[r2SCAN+rVV10] Na3AlP2 (Ibam): energy of formation = -0.65 eV/atom
[r²SCAN] BaCd(SeO3)2 (Pnma): energy of formation = -1.59 eV/atom
[r²SCAN] Na5AgGe2S7 (C2/c): energy of formation = -0.97 eV/atom
[r²SCAN] GeSi2O6 (C2): energy of formation = -2.58 eV/atom
[r²SCAN] In2SbP (P-4m2): energy of formation = -0.26 eV/atom
[r2SCAN+rVV10] Nd5AlTe4 (I4/m): energy of formation = -1.46 eV/atom
[HSE] CuRhSnS4 (P4122): energy of formation = -0.64 eV/atom
[r2SCAN+rVV10] InAs2Te (P4/mmm): energy of formation = 0.00 eV/atom
[r²SCAN] Ag2GaBS4 (I-4): energy of formation = -0.48 eV/atom
[r²SCAN] ZnSn(BO3)2 (R-3): energy of formation = -2.20 eV/atom
[r²SCAN] Na3Sr2SbO6 (C2/m): energy of formation = -2.20 eV/atom
[r2SCAN+rVV10] Cu2CdSiTe2S2 (C2): energy of formation = -0.39 eV/atom